Calculated properties

An Al atom occupying an In lattice site (site 2 of 5) in GaIn5Se6 [P3m1] (1 in 20) was studied in BEEF-vdW, where its substitution energy equals -0.41 eV.
Within r2SCAN, a Zn atom occupying an Al lattice site (5-fold site) in Al2AgPdLa [Cmme] (1 in 12) is found to have a density of states within about 0.4 eV of the Fermi level of 0.613 states/eV per atom.